Calculated properties

Na3IrBr6 (space group P21/c) / r²SCAN+rVV10 / formation energy -1.18 eV/atom